| compound | system | functional | remark | Zn-F distance at the transition state (a bond that the reaction forms) [Å] | F-H distance at the transition state (a bond that the reaction breaks) [Å] |
|---|---|---|---|---|---|
| wurtzite-phase ZnO(101̄0) after fluorination, at 11.9 F per nm² | etch step *ZnF + HF(g) → *ZnF-F + H (on 1 O), where F is shared with Zn and Zn (HF splitting its H-F bond), before the step the site Zn has bonds of 1.88, 1.93 and 1.99 (to O) and 2.05 Å (to F), 1.34 nm² slab cell | r²SCAN+rVV10 | the saddle covers only a later part of the step; the surface is metastable, as it has a lower form | 2.29 | 1.63 |